First-principles data

Compound, Symmetry, Theory, Result
Ru2RhCo2Al5, "Pm, monoclinic", LDA, D(E) averaged from about 0.4 eV below to about 0.4 eV above EF 0.525 states/eV per atom
TiSn2S2Te2Se2, "C2/m, monoclinic", r2SCAN+D3(BJ), ΔEf -0.59 eV atom⁻¹